ωB97X-D3(BJ) predicts that the reaction of SiCl4 with HN(CH3)2 to form SiCl3N(CH3)2 and HCl in the gas phase has a distance between the Si and Cl atoms of the reacting bond in the first reactant of 2.02 Å, a MBO of the reacting Si–Cl bond in reactant 1 of 1.25, a Hirshfeld stockholder charge of the first reactant's silicon atom of 0.34 e, a length of the reacting H–N bond in the second reactant of 1.01 Å and a MBO(H–N) for the reacting bond in the second reactant of 0.98.
B3LYP-D4/C-PCM gives the second transition state in the aqueous cleavage of the Si-Cl bond of SiH(SiH3)2-Cl (a cluster model of silicon after a halogen's etch) by HF (3 further explicit waters, etchant at 1 mol/L, associative path; at this point: Si-Cl breaks and H transfer) an interatomic distance r(Si-Cl) for the bond to the departing group of 2.853 Å and a magnitude of the imaginary vibrational frequency of 203 cm^-1.
B3LYP-D4/C-PCM gives the intermediate in the aqueous cleavage of the Si-Cl bond of Si(SiH3)3-Cl (a cluster model of silicon after a halogen's etch) by HF (3 further explicit waters, etchant at 1 mol/L, associative path; at this point: adduct) an interatomic distance r(Si-Cl) for the bond to the departing group of 2.634 Å, a new Si–F bond length of 1.767 Å and an angle θ between the newly formed bond and the bond to the leaving group (LG) of 180 °.
ωB97X-D3(BJ) gives the product complex for SiCl3(CH2CH2CH3) + Si(OCH3)(OSiH3)3 → SiCl2(OCH3)(CH2CH2CH3) + SiCl(OSiH3)3 in the gas phase (singlet; second reactant: a molecular model of a methoxy group; surface modeled: silica) a r(Si–Cl) of the scissile bond of 4.48 Å, a bond order (Mayer) of the Si–Cl bond broken on going from reactants to products of 0.00, a r(Si–O) of the scissile bond of 3.38 Å, a bond order (Mayer) of the Si–O bond broken on going from reactants to products of 0.00, a Si-O internuclear distance for the bond formed in going from reactants to products of 1.63 Å and a Si-O Mayer bond order (bond formed by the reaction) of 1.16.
B3LYP-D4/C-PCM gives the second transition state in the aqueous cleavage of the Si-Cl bond of SiCl(OH)2-Cl by acid hydrolysis with H3O⁺ (3 further explicit waters, etchant at 1 mol/L, associative path; at this point: Si-Cl breaks and H transfer) an interatomic distance r(Si-Cl) for the bond to the departing group of 2.359 Å and a magnitude of the imaginary vibrational frequency of 340 cm^-1.
ωB97X-D3(BJ) gives the complex formed between WCl5 and Si(NH2)(OSiH3)3 in the gas phase before they react to yield W(NH2)Cl4 and SiCl(OSiH3)3 (doublet; second reactant: a molecular model of an amino group on oxide; surface modeled: silicon oxynitride) a Si-Cl internuclear distance for the bond formed in going from reactants to products of 3.40 Å and a Si-Cl Mayer bond order (bond formed by the reaction) of 0.05.
ωB97X-D3(BJ) gives the transition state of the gas-phase ligand exchange SiCl4 + SiH2Cl2 → SiHCl3 + SiHCl3 (reaction path with 2S+1 = 1) a length of the breaking Si–Cl bond of 2.29 Å, a Mayer bond order of the breaking Si–Cl bond of 0.67, a length of the breaking Si–H bond of 1.70 Å, a Mayer bond order of the breaking Si–H bond of 0.41, a forming Si–H bond length of 1.60 Å and a Mayer's bond order for the nascent silicon-hydrogen bond of 0.54.
ωB97X-D3(BJ) gives the reaction of SiH2Cl2 with CH3OH to form SiH2ClOCH3 and HCl in the gas phase a distance between the Si and Cl atoms of the reacting bond in the first reactant of 2.04 Å, a MBO of the reacting Si–Cl bond in reactant 1 of 1.18, a Hirshfeld stockholder charge of the first reactant's silicon atom of 0.35 e, a length of the reacting H–O bond in the second reactant of 0.96 Å and a MBO(H–O) for the reacting bond in the second reactant of 0.98.